First-principles data

Cs2NpCl6 (Fm-3m)
functional: LDA+U
volume per atom: 29 Å³ per atom